Computed values

| compound | symmetry | system | method | calculated band gap [eV] |
|---|---|---|---|---|
| HfNbCSn | P-6m2 | using the VNbCSn cell parameters | hybrid DFT (HSE06) | 0.00 |
| MgSc2HfO6 | R3 | - | DD-RSH-CAM | 8.06 |